{"formula": "SnSi8C", "sg": "P1", "case": "phosphorus substituting for silicon (PSi) (site 1 of 8), sublattice concentration 1/32", "xc": "HSE06", "calculated gap between filled and empty levels [eV]": 0.000}
{"formula": "Sr5Ca3Si4", "sg": "Pm", "case": "lanthanum substituting for strontium (LaSr) (site 3 of 5), sublattice concentration 1/10", "xc": "PBEsol", "calculated gap between filled and empty levels [eV]": 0.000}
{"formula": "beta-GaSe", "case": "aluminum substituting for selenium (AlSe), sublattice concentration 1/16", "xc": "r2SCAN+D3(BJ)", "calculated gap between filled and empty levels [eV]": 0.000}
{"formula": "Zr2TiPd2Ni2As4", "sg": "P1", "xc": "optB88-vdW", "calculated gap between filled and empty levels [eV]": 0.000}
{"formula": "NiRhF6", "sg": "P312", "xc": "HSE06", "calculated gap between filled and empty levels [eV]": 1.858, "largest spin moment on one atom [μB]": 1.802}
{"formula": "Sn5Ge5Si6", "sg": "Cm", "case": "antimony substituting for germanium (SbGe) (site 2 of 5), 10% Sb doping", "xc": "HSE06", "calculated gap between filled and empty levels [eV]": 0.000}
{"formula": "Na2CoSnO4", "sg": "P2/m", "case": "lead substituting for tin (PbSn), sublattice concentration 1/4", "xc": "r2SCAN+rVV10", "calculated gap between filled and empty levels [eV]": 0.648}
{"formula": "Ta4Nb3N7", "sg": "P-6m2", "case": "carbon substituting for nitrogen (CN) (site 4 of 4), 14.3% C doping", "xc": "HSE06", "calculated gap between filled and empty levels [eV]": 0.000}
{"formula": "Ga5N2As2Sb", "sg": "R3m", "case": "Sn substituting for As (site 1 of 2), 1 in 8", "xc": "r2SCAN+D3(BJ)-ATM", "calculated gap between filled and empty levels [eV]": 0.000}
{"formula": "wurtzite InAs", "sg": "P63mc", "xc": "BLYP", "calculated gap between filled and empty levels [eV]": 0.000}
{"formula": "Sn2F3Cl", "sg": "P213", "case": "neutral interstitial chlorine (Cl_i), 24-atom simulation cell", "xc": "RS-DDH", "calculated gap between filled and empty levels [eV]": 2.128, "net spin moment of the cell [μB]": 1, "largest spin moment on one atom [μB]": 0.383}
{"formula": "Cd2SnO4", "sg": "Pbam", "case": "Ru substituting for Sn, 1 in 4", "xc": "HSE06", "calculated gap between filled and empty levels [eV]": 1.371, "net spin moment of the cell [μB]": 2}
{"formula": "HgZnSeTe", "sg": "P3m1", "case": "neutral mercury antisite on the zinc site (HgZn) (next to 4 Te), 32-atom simulation cell", "xc": "PBEsol", "calculated gap between filled and empty levels [eV]": 0.000}
{"formula": "In6SnP4As2Sb", "sg": "C2", "case": "dopants far apart", "xc": "HSE06", "calculated gap between filled and empty levels [eV]": 0.000}
{"formula": "CuTiO3", "sg": "P-1", "case": "P substituting for O (site 3 of 3), 1 in 18", "xc": "HSEsol", "calculated gap between filled and empty levels [eV]": 1.194, "net spin moment of the cell [μB]": 1, "largest spin moment on one atom [μB]": 0.726}
{"formula": "MgZn3O4", "sg": "C2/m", "case": "nickel substituting for zinc (NiZn) (site 2 of 2), 8.33% Ni doping", "xc": "PBEsol", "calculated gap between filled and empty levels [eV]": 0.000}
{"formula": "In3Al2NP4", "sg": "Cm", "case": "O substituting for P (next to 1 Al and 3 In), 1 in 12", "xc": "HSE06", "calculated gap between filled and empty levels [eV]": 0.000}
{"formula": "MgHgSeTe", "sg": "Pmm2", "case": "antimony substituting for tellurium (SbTe), sublattice concentration 1/8", "xc": "LDA", "calculated gap between filled and empty levels [eV]": 0.000}
{"formula": "Ga4Al3P7", "sg": "I-4m2", "case": "Si substituting for P (site 3 of 4), 14.3% Si", "xc": "PBEsol", "calculated gap between filled and empty levels [eV]": 0.000}
{"formula": "AgAsS", "sg": "Pnma", "case": "selenium substituting for arsenic (SeAs), sublattice concentration 1/8", "xc": "HSE06", "calculated gap between filled and empty levels [eV]": 0.000}
{"formula": "rutile SnO2", "sg": "P42/mnm", "case": "Na substituting for Sn, 12.5% Na", "xc": "HSE06", "calculated gap between filled and empty levels [eV]": 0.336, "net spin moment of the cell [μB]": 3, "largest spin moment on one atom [μB]": 0.505}
{"formula": "rock-salt PbSe", "case": "rhodium substituting for lead (RhPb), sublattice concentration 1/16", "xc": "HSE06", "calculated gap between filled and empty levels [eV]": 0.000, "net spin moment of the cell [μB]": 0.995, "largest spin moment on one atom [μB]": 0.721}
{"formula": "Pb3Sn2S3Se2", "sg": "Cm", "case": "arsenic substituting for selenium (AsSe) (next to 6 Pb), sublattice concentration 1/6", "xc": "LDA", "calculated gap between filled and empty levels [eV]": 0.000}
{"formula": "rhombohedral perovskite BiAlO3", "case": "vanadium substituting for bismuth, sublattice concentration 1/8", "xc": "HSE06", "calculated gap between filled and empty levels [eV]": 3.073, "net spin moment of the cell [μB]": 2, "largest spin moment on one atom [μB]": 1.896}
{"formula": "Ga3Al5N7P", "sg": "P3m1", "xc": "HSE06", "calculated gap between filled and empty levels [eV]": 0.000}
{"formula": "Sn2Ge11Si3", "sg": "Pm", "case": "indium substituting for germanium (InGe) (site 7 of 11), sublattice concentration 1/22", "xc": "HSE06", "calculated gap between filled and empty levels [eV]": 0.000}
{"formula": "Pb4S3Se", "sg": "Cmmm", "xc": "PBEsol", "calculated gap between filled and empty levels [eV]": 0.120}
{"formula": "Fr4IrO4", "sg": "C2/m", "case": "neutral oxygen vacancy (VO), 36-atom simulation cell", "xc": "PBEsol", "remark": "not the ground state", "calculated gap between filled and empty levels [eV]": 0.000}
{"formula": "delafossite CuGaO2", "sg": "R-3m", "case": "rhodium substituting for copper (RhCu), 14.3% Rh doping", "xc": "HSE06", "calculated gap between filled and empty levels [eV]": 1.012, "net spin moment of the cell [μB]": 0.000, "largest spin moment on one atom [μB]": 0.000}
{"formula": "In3AlP3Sb", "sg": "Cm", "case": "neutral phosphorus antisite on the aluminum site (PAl), 32-atom simulation cell", "xc": "PBEsol", "calculated gap between filled and empty levels [eV]": 0.000}
{"formula": "Ta3Al2C", "sg": "P4132", "case": "molybdenum substituting for tantalum (MoTa), sublattice concentration 1/12", "xc": "HSE06", "calculated gap between filled and empty levels [eV]": 0.000}
{"formula": "In5GaP5As", "sg": "Pmm2", "case": "neutral phosphorus vacancy (VP) (site 4 of 5), 24-atom simulation cell", "xc": "DD-RSH-CAM", "calculated gap between filled and empty levels [eV]": 0.000}